DFT results

According to DFT-PBE, TaO2F (P4/mmm) has a min. optical phonon freq. at Γ (imag. as negative) of -143.7 cm^-1. According to GFN1-xTB (tight binding), InGaPAs (R3m) (+1.5% biaxial strain in the (0001) plane, other dimensions held) has a min. optical phonon freq. at Γ (imag. as negative) of 40.81 cm^-1. At the DFT-PBE level, wurtzite GaAs (biaxially strained by -1% in the (10-10) plane) shows a min. optical phonon freq. at Γ (imag. as negative) of 52.78 cm^-1. According to DFT-PBE, GaIn3N4 (P-43m) has a min. optical phonon freq. at Γ (imag. as negative) of 109.4 cm^-1.